Calculated properties

With r²SCAN, we obtain for KLiS (space group P4/nmm) a calculated density of 2.01 g/cc, an energy above the convex hull of competing phases of -41 meV per atom and a cohesive energy Ec of 3.22 eV per atom. Calculations on orthorhombic ScVO4 (scandium vanadate) (space group Cmcm, no. 63) with r²SCAN+rVV10 yield a calculated density of 3.45 g/cc and a cohesive energy Ec of 6.58 eV per atom. When ScVO4 (I41/amd) is measured, the density is 3600 kg/m³, or 3.6 g/cm³. With r²SCAN, we obtain for LuPt2Si2 (space group I4/mmm) a calculated density of 12.33 g/cc, an energy above the convex hull of competing phases of 58 meV per atom, a cohesive energy Ec of 6.01 eV per atom and a DOS at EF of 0.53 per eV per atom. With r²SCAN+rVV10, we obtain for PdP2O6 (space group Pmna) a calculated density of 3.74 g/cc, an energy above the convex hull of competing phases of -34 meV per atom and a cohesive energy Ec of 5.07 eV per atom. Calculations on trigonal Pd3P2S8 (palladium thiophosphate) (space group P-3m1, no. 164) with r²SCAN+rVV10 yield a calculated density of 3.57 g/cc, an energy above the convex hull of competing phases of -43 meV per atom and a cohesive energy Ec of 3.84 eV per atom. With r²SCAN, we obtain for hexagonal Pt2SnTm (space group P6_3/mmc, no. 194) a calculated density of 14.32 g/cc, an energy above the convex hull of competing phases of -23 meV per atom and a DOS at EF of 0.41 per eV per atom. Calculations on trigonal Ba2La2Rh7 (space group P-3m1, no. 164) with GGA-PBE yield a calculated density of 8.52 g/cc, an energy above the convex hull of competing phases of 56 meV per atom, a cohesive energy Ec of 5.12 eV per atom and a DOS at EF of 0.94 per eV per atom. Calculations on tetragonal Ca4O5Sr (space group I4/m, no. 87) with r²SCAN+rVV10 yield a calculated density of 3.80 g/cc, an energy above the convex hull of competing phases of 24 meV per atom and a cohesive energy Ec of 5.71 eV per atom. With r²SCAN, we obtain for hexagonal BeCd3 (space group P6_3/mmc, no. 194) a calculated density of 7.62 g/cc, a cohesive energy Ec of 1.44 eV per atom and a DOS at EF of 0.215 per eV per atom. Calculations on rhombohedral caesium germanium bromide (space group R3m, no. 160) with r²SCAN+rVV10 yield a calculated density of 4.24 g/cc and a cohesive energy Ec of 3.10 eV per atom. Calculations on trigonal BaPtRaRb (space group P3m1, no. 156) with r²SCAN+rVV10 yield a calculated density of 4.86 g/cc, an energy above the convex hull of competing phases of 15 meV per atom, a cohesive energy Ec of 3.17 eV per atom and a DOS at EF of 0.56 per eV per atom. Calculations on tetragonal GdPd3Y2 (space group P4/mmm, no. 123) with r²SCAN yield a calculated density of 8.39 g/cc, an energy above the convex hull of competing phases of 40 meV per atom, a cohesive energy Ec of 4.95 eV per atom and a DOS at EF of 0.57 per eV per atom. With r²SCAN+rVV10, we obtain for orthorhombic Cs2SSe (space group Imm2, no. 44) a calculated density of 3.52 g/cc, an energy above the convex hull of competing phases of 38 meV per atom and a cohesive energy Ec of 2.95 eV per atom. With r²SCAN+rVV10, we obtain for orthorhombic LaLuSe3 (space group Cmcm, no. 63) a calculated density of 6.94 g/cc, an energy above the convex hull of competing phases of -10 meV per atom and a cohesive energy Ec of 5.63 eV per atom. With r²SCAN, we obtain for tetragonal IrSiSr (space group I4_1md, no. 109) a calculated density of 7.73 g/cc, an energy above the convex hull of competing phases of 150 meV per atom, a cohesive energy Ec of 5.19 eV per atom and a DOS at EF of 0.86 per eV per atom. With r²SCAN, we obtain for rhombohedral CCaF4Y2 (space group R3m, no. 160) a calculated density of 4.10 g/cc, an energy above the convex hull of competing phases of 250 meV per atom and a cohesive energy Ec of 5.71 eV per atom. Calculations on monoclinic Ag5Ga5S4Te6 (space group P2, no. 3) with r²SCAN+rVV10 yield a calculated density of 5.64 g/cc, an energy above the convex hull of competing phases of 37 meV per atom and a cohesive energy Ec of 3.31 eV per atom. Calculations on lizardite-1T (H4Mg3O9Si2) with r²SCAN yield a calculated density of 2.58 g/cc, an energy above the convex hull of competing phases of -10 meV per atom and a cohesive energy Ec of 5.17 eV per atom. In the lab, it shows a density of 2.55 g/cm³ (lizardite). With r²SCAN, we obtain for monoclinic NaCuO2 (sodium cuprate(III)) (space group C2/m, no. 12) a calculated density of 4.32 g/cc and a cohesive energy Ec of 3.82 eV per atom. Calculations on orthorhombic COs2SiTh (space group Cmcm, no. 63) with r²SCAN yield a calculated density of 13.59 g/cc, an energy above the convex hull of competing phases of -54 meV per atom, a cohesive energy Ec of 7.44 eV per atom and a DOS at EF of 0.34 per eV per atom. With r²SCAN+rVV10, we obtain for CsInBr2 (space group Cmcm) a calculated density of 4.37 g/cc and a cohesive energy Ec of 2.91 eV per atom. Calculations on trigonal ClRhTe (space group P-3m1, no. 164) with r²SCAN+rVV10 yield a calculated density of 6.32 g/cc and a cohesive energy Ec of 3.90 eV per atom. With r²SCAN, we obtain for Ir3Si (space group I4/mcm) a calculated density of 18.32 g/cc, an energy above the convex hull of competing phases of 28 meV per atom, a cohesive energy Ec of 6.88 eV per atom and a DOS at EF of 0.60 per eV per atom. In experiments on it, the density is 18.511 g/cm³ (X-ray). With LDA, we obtain for cubic CdO4Sc2 (space group Fd-3m, no. 227) a calculated density of 5.08 g/cc.